1. Al4As3PO16 (I-4): GGA-PBE (remark: doubtful: it includes the strain energy of another functional's geometry) energy of mixing from AlAsO4 and AlPO4 in the I-4 structure 1.954 meV/atom